r²SCAN predicts that LiCeOTe (P4/nmm) has a magnetization M of 0.00 μB per atom.
r2SCAN+U gives Ni<sub>5</sub>O<sub>8</sub> (Imm2) an elastic constant C<sub>11</sub> of 277 GPa, an elastic constant C<sub>12</sub> of 86.6 GPa, an elastic constant C<sub>13</sub> of 103 GPa, an elastic constant C<sub>22</sub> of 242 GPa, an elastic constant C<sub>23</sub> of 129 GPa and an elastic constant C<sub>33</sub> of 209 GPa.